Simulation summary

Formula	System	Functional	Remark	log₁₀ of the equilibrium fractional surface coverage of the undissociated molecule at 400 °C, reactions excluded
amorphous Si3N4 film surface with NH2 and NH site densities of 4.3 and 4.3 nm⁻², respectively	MoO2Cl2 adsorbed on a full inhibitor layer of acetic acid (bound by AcOH + NH2* → C2H3O2* + NH3; 4.3 per nm²), supercell area 1.16 nm², p_gas = 10 Pa	transition-state theory on optB88-vdW//r²SCAN+rVV10	not checked against measurements; one patch of a glass that a learned potential made; the slab has a lower form; with estimated vibrations	-5.3